DFT results

Crystal & System & Method & d(C_mol···H_inh), shortest [Å] & Vertical position of the precursor's Mo atom relative to the topmost non-hydrogen atom of the unperturbed layer, positive above [Å] & q_Bader of the adsorbed molecule [e] \\
\hline
Mo (110), bare & tricarbonyl(cycloheptatriene)molybdenum adsorbed on a full inhibitor layer of pyridine (bound by pyridine → C5H4N* + ½ H2; 4.6 per nm²), less one molecule per cell,, 1.54 nm² supercell & r²SCAN+rVV10 & 2.65 & 2.9 & -0.05 \\